Computed values

Hf2ZrTiS8 (P2/m, No. 10), neutral point defect v(S) (next to 2 Hf and 1 Zr), 24-atom cell by PBE+D3(BJ) (remark: doubtful: the moment doesn't fit the electron count, so bands are partly filled on this k-mesh) -> net spin magnetic moment per cell 1.112 μB, largest atomic spin magnetic moment 0.194 μB
ScSe (I4/mmm), I substituting for Se, under -1.6% of biaxial strain in the (001) plane, 1 in 16 by GGA-PBE -> energy of substitution 2.65 eV
Ta2NbN3 (Amm2, No. 38) by MACE-MPA-0 (machine-learned potential) -> lowest optical-branch frequency at the BZ center (negative for an imaginary mode) 103.9 cm^-1
alpha-LiFeO2-type LiInO2, (100) surface, 4.3 Å film by PBE+rVV10L -> ionisation energy 5.50 eV